First-principles data

crystal & system & method & remark & result \\
\hline
α-cristobalite SiO2(101) with 4.9 single silanols per nm² & band of the O-H stretch of hydrogen-bonded OH bonded to Hf and Si (one mode per cell) at the reacting site before the step O-HfI3* + H → O-HfI2* + HI (earlier: HfI4 binds at O-H and loses I as HI), 1.6 nm² cell & r²SCAN+rVV10 & such values missed their lab check in r2SCAN+rVV10 & harmonic wavenumber 3491 cm-1; harmonic wavenumber with D in place of H 2543 cm-1 \\
β-Si$_3$N$_4$(0001) functionalized with NH$_2$ at 6.0/nm² and NH at 6.0/nm² & band of the antisymmetric N-H stretch of hydrogen-bonded NH2 bonded to Ru and Si (one mode per cell) at the reacting site after the step Ru(dmbd)(CO)3 → Ru(dmbd)(CO)2* + CO (dmbd = 2,3-dimethylbutadiene), supercell cross-section 1.5 nm² & PBEsol & such values missed their lab check in r2SCAN+rVV10; the product may have lower forms & harmonic wavenumber 3384 cm-1 \\